{"compound": "BiSbSeS₂", "space_group": "No. 160", "method": "PET-OMat-S+D3(BJ) (machine-learned potential)", "E_form [eV per atom]": -0.4}